AuAlBi intermetallic in P4/nmm, #129 / r2SCAN / electrons per atom (filled shells, Au 5d) 9.6 / band centre from the Fermi level (filled shells, Au 5d) -5.74 eV / electrons per atom (filled shells, Al 3p) 2.1 / band centre from the Fermi level (filled shells, Al 3p) -4.64 eV / electrons per atom (filled shells, Bi 6s) 1.9 / band centre from the Fermi level (filled shells, Bi 6s) -10.85 eV
lanthanum rhodium silicide (La3Rh4Si2) in C2/m, #12 / r2SCAN / electrons per atom (filled shells, Si 3p) 2.7 / band centre from the Fermi level (filled shells, Si 3p) -3.29 eV
VAsO2Cl in P2_1/m, #11 / r²SCAN+U / electrons per atom (filled shells, O 2p) 4.8 / band centre from the valence band top (filled shells, O 2p) -4.77 eV / electrons per atom (filled shells, Cl 3p) 5.5 / band centre from the valence band top (filled shells, Cl 3p) -4.34 eV
Sr2NiIrAl4 intermetallic in Amm2, #38 / r2SCAN / electrons per atom (filled shells, Ni 3d) 9.0 / band centre from the Fermi level (filled shells, Ni 3d) -1.93 eV / electrons per atom (filled shells, Ir 5d) 8.4 / band centre from the Fermi level (filled shells, Ir 5d) -2.82 eV / electrons per atom (filled shells, Al 3p) 2.5 / band centre from the Fermi level (filled shells, Al 3p) -2.78 eV
NbMo2Fe9 in R-3m / r2SCAN / electrons per atom (filled shells, Nb 4d) 4.3 / band centre from the Fermi level (filled shells, Nb 4d) -2.57 eV / electrons per atom (filled shells, Mo 4d) 5.4 / band centre from the Fermi level (filled shells, Mo 4d) -2.40 eV / electrons per atom (filled shells, Fe 3d) 6.7 / band centre from the Fermi level (filled shells, Fe 3d) -2.70 eV
Li2PbSnCl8 in P-1 / r²SCAN+rVV10 / electrons per atom (filled shells, Pb 6s) 2.0 / band centre from the valence band top (filled shells, Pb 6s) -5.87 eV / electrons per atom (filled shells, Pb 6p) 1.2 / electrons per atom (filled shells, Sn 5s) 1.1 / band centre from the valence band top (filled shells, Sn 5s) -8.31 eV / electrons per atom (filled shells, Sn 5p) 1.8
lanthanum nickel palladium arsenide (La2NiPd3As4) in P-4m2, #115 / r2SCAN / electrons per atom (filled shells, Pd 4d) 9.2 / band centre from the Fermi level (filled shells, Pd 4d) -3.82 eV / electrons per atom (filled shells, As 4s) 1.6 / band centre from the Fermi level (filled shells, As 4s) -11.54 eV / electrons per atom (filled shells, As 4p) 3.6 / band centre from the Fermi level (filled shells, As 4p) -3.89 eV
TlSrO2Cl in P21/m / r2SCAN / electrons per atom (filled shells, O 2p) 5.0 / band centre from the valence band top (filled shells, O 2p) -1.33 eV
Sc6NiBi2 intermetallic in P-62m, #189 / r2SCAN / electrons per atom (filled shells, Bi 6p) 4.0 / band centre from the Fermi level (filled shells, Bi 6p) -3.32 eV
CaInNpCl6 in P-31c / r²SCAN+U / electrons per atom (filled shells, In 5s) 2.0 / band centre from the valence band top (filled shells, In 5s) -2.33 eV / electrons per atom (filled shells, In 5p) 0.6 / electrons per atom (filled shells, Np 6d) 1.6 / electrons per atom (filled shells, Np 5f) 4.2 / band centre from the valence band top (filled shells, Np 5f) -0.24 eV
Na2ZnRh2O6 in C2/m / r2SCAN / electrons per atom (filled shells, Zn 3d) 9.9 / band centre from the valence band top (filled shells, Zn 3d) -5.32 eV / electrons per atom (filled shells, Rh 4d) 7.0 / band centre from the valence band top (filled shells, Rh 4d) -3.24 eV / electrons per atom (filled shells, O 2p) 5.0 / band centre from the valence band top (filled shells, O 2p) -3.70 eV
K3LiCe3S8 in R-3m / r²SCAN+rVV10 / electrons per atom (filled shells, K 3p) 6.0 / band centre from the valence band top (filled shells, K 3p) -12.98 eV / electrons per atom (filled shells, Ce 5d) 2.1 / electrons per atom (filled shells, Ce 4f) 1.0 / band centre from the valence band top (filled shells, Ce 4f) -0.85 eV / electrons per atom (filled shells, S 3p) 4.7
Er2Na3SbTe6 in C2/m, #12 / r²SCAN+rVV10 / electrons per atom (filled shells, Er 5d) 1.9 / electrons per atom (filled shells, Sb 5s) 2.0 / band centre from the valence band top (filled shells, Sb 5s) -8.26 eV / electrons per atom (filled shells, Sb 5p) 2.5 / electrons per atom (filled shells, Te 5s) 1.8 / band centre from the valence band top (filled shells, Te 5s) -10.38 eV
Sc3CuAu2Zn3 in P-62m / r2SCAN / electrons per atom (filled shells, Sc 3d) 2.0 / band centre from the Fermi level (filled shells, Sc 3d) -2.09 eV / electrons per atom (filled shells, Cu 3d) 9.8 / band centre from the Fermi level (filled shells, Cu 3d) -3.32 eV / electrons per atom (filled shells, Au 5d) 9.6 / band centre from the Fermi level (filled shells, Au 5d) -5.46 eV
magnesium cadmium sulfide (Mg3CdS4) in P-43m, #215 / r2SCAN / electrons per atom (filled shells, Cd 4d) 10 / band centre from the valence band top (filled shells, Cd 4d) -6.95 eV / electrons per atom (filled shells, S 3p) 5.4 / band centre from the valence band top (filled shells, S 3p) -1.43 eV
VThO4F in C2/m, #12 / r2SCAN / electrons per atom (filled shells, Th 6d) 1.2 / band centre from the valence band top (filled shells, Th 6d) -3.20 eV / electrons per atom (filled shells, Th 5f) 0.6 / band centre from the valence band top (filled shells, Th 5f) -2.14 eV / electrons per atom (filled shells, V 3d) 2.9 / band centre from the valence band top (filled shells, V 3d) -2.98 eV
yttrium zirconium iridium telluride (Y3Zr3IrTe2) in P-62m, #189 / r2SCAN / electrons per atom (filled shells, Te 5s) 1.6 / band centre from the Fermi level (filled shells, Te 5s) -12.66 eV / electrons per atom (filled shells, Te 5p) 4.4 / band centre from the Fermi level (filled shells, Te 5p) -4.50 eV
PbTiO3 in C2/m / r²SCAN+rVV10 / electrons per atom (filled shells, O 2p) 4.9 / band centre from the valence band top (filled shells, O 2p) -2.90 eV
BaGeP2 in C2/c / r²SCAN+rVV10 / electrons per atom (filled shells, Ba 5p) 6.0 / band centre from the valence band top (filled shells, Ba 5p) -13.20 eV / electrons per atom (filled shells, Ge 4s) 1.2 / band centre from the valence band top (filled shells, Ge 4s) -9.62 eV / electrons per atom (filled shells, Ge 4p) 2.5 / electrons per atom (filled shells, P 3p) 4.1
Na5SiP3 in P21/c / r2SCAN / electrons per atom (filled shells, Si 3p) 2.5 / electrons per atom (filled shells, P 3p) 4.4 / band centre from the valence band top (filled shells, P 3p) -1.62 eV
Ag5AsO6 in C2/m, #12 / r2SCAN / electrons per atom (filled shells, Ag 4d) 9.7 / band centre from the Fermi level (filled shells, Ag 4d) -2.90 eV / electrons per atom (filled shells, As 4s) 0.7 / band centre from the Fermi level (filled shells, As 4s) -10.10 eV / electrons per atom (filled shells, As 4p) 1.1 / band centre from the Fermi level (filled shells, As 4p) -6.19 eV
C36 Mg2Th / r2SCAN / electrons per atom (filled shells, Th 6d) 3.8 / band centre from the Fermi level (filled shells, Th 6d) -1.35 eV / electrons per atom (filled shells, Th 5f) 0.3 / band centre from the Fermi level (filled shells, Th 5f) -0.76 eV
Pu5Pb4 intermetallic in P6_3/mcm, #193 / r2SCAN / electrons per atom (filled shells, Pb 6p) 2.4 / band centre from the Fermi level (filled shells, Pb 6p) -1.93 eV
potassium manganese protactinium selenide (KMnPaSe4) in P2_1/m, #11 / r²SCAN+rVV10 / electrons per atom (filled shells, K 3p) 6.0 / band centre from the valence band top (filled shells, K 3p) -14.13 eV / electrons per atom (filled shells, Mn 3d) 5.3 / band centre from the valence band top (filled shells, Mn 3d) -3.09 eV / electrons per atom (filled shells, Pa 6d) 2.7 / electrons per atom (filled shells, Pa 5f) 1.7
chromium palladium arsenide (Cr2Pd8As) in Immm, #71 / r2SCAN / electrons per atom (filled shells, Cr 3d) 4.8 / band centre from the Fermi level (filled shells, Cr 3d) -1.62 eV / electrons per atom (filled shells, Pd 4d) 9.3 / band centre from the Fermi level (filled shells, Pd 4d) -2.85 eV / electrons per atom (filled shells, As 4s) 1.6 / band centre from the Fermi level (filled shells, As 4s) -12.36 eV
Sc2Ir5Sn in Pbam / r2SCAN / electrons per atom (filled shells, Sn 5p) 2.9 / band centre from the Fermi level (filled shells, Sn 5p) -4.09 eV
Ti2AuZn3 intermetallic in Fmmm, #69 / r2SCAN / electrons per atom (filled shells, Ti 3d) 3.1 / band centre from the Fermi level (filled shells, Ti 3d) -1.64 eV / electrons per atom (filled shells, Au 5d) 9.6 / band centre from the Fermi level (filled shells, Au 5d) -5.39 eV / electrons per atom (filled shells, Zn 3d) 9.9 / band centre from the Fermi level (filled shells, Zn 3d) -7.52 eV
C19H16ClNO in P-1, #2 / r²SCAN+rVV10 / electrons per atom (filled shells, N 2p) 3.5 / band centre from the valence band top (filled shells, N 2p) -3.73 eV / electrons per atom (filled shells, Cl 3p) 5.1 / band centre from the valence band top (filled shells, Cl 3p) -3.64 eV
AgTl2ICl6 in C2/m, #12 / r²SCAN+rVV10 / electrons per atom (filled shells, Cl 3p) 5.4 / band centre from the valence band top (filled shells, Cl 3p) -2.83 eV
BaNi6Ga4 intermetallic in P-6m2, #187 / r2SCAN / electrons per atom (filled shells, Ga 4p) 2.5 / band centre from the Fermi level (filled shells, Ga 4p) -3.50 eV
Au10Ga2Bi intermetallic in P-1, #2 / r2SCAN / electrons per atom (filled shells, Bi 6s) 1.9 / band centre from the Fermi level (filled shells, Bi 6s) -10.90 eV / electrons per atom (filled shells, Bi 6p) 3.1 / band centre from the Fermi level (filled shells, Bi 6p) -3.17 eV
VAgGa intermetallic in P2_1/m, #11 / r2SCAN / electrons per atom (filled shells, V 3d) 3.9 / band centre from the Fermi level (filled shells, V 3d) -1.41 eV / electrons per atom (filled shells, Ag 4d) 9.8 / band centre from the Fermi level (filled shells, Ag 4d) -5.24 eV / electrons per atom (filled shells, Ga 4s) 1.2 / band centre from the Fermi level (filled shells, Ga 4s) -6.87 eV